* single Ag-for-Mo substitution 5.0 Å under the terminating Si plane of tetragonal MoSi2(112): RPBE on rescaled rev-vdW-DF2 geometries (remark: the same calculation in rev-vdW-DF2 missed its lab check on pure metals) substitution energy (Ag taken from solid Ag, Mo returned to solid Mo) 3.73 eV
* Ni/Si-terminated NiSi(111) slab with W substituted for one of its top-layer Si atoms, c > a > b cell setting: BEEF-vdW on rescaled rev-vdW-DF2 geometries (remark: the same calculation in rev-vdW-DF2 missed its lab check on pure metals; a whole plane shifted sideways, so it may depend on the slab's size) substitution energy (W taken from solid W, Si returned to solid Si) 2.67 eV, segregation energy (from the like site 4.9 Å deep, negative if this site is favored) -0.17 eV